Simulation summary

spinel MgGa<sub>2</sub>O<sub>4</sub> (Fd-3m, cubic) (ion: O, by: vacancy, directions: 1) was studied in a learned potential (on structures that it relaxed and DFT didn't), where its migration barrier for O by vacancies along the easiest path, by a learned potential equals 0.91 eV.